At the RPBE level, the (11-20) surface of NaFeO2 [R-3m] (5.7 Å film) shows a density of states within about 0.2 eV of the Fermi level of 0.608 states/eV per atom, a spin polarisation near the Fermi level of -1.41 % and a largest spin moment on one atom of 2.600 μB.
At the optB86b-vdW level, WGeSi [I4mm] shows a density of states within about 0.2 eV of the Fermi level of 0.168 states/eV per atom and a mean Fermi velocity of 4.793 10⁵ m/s.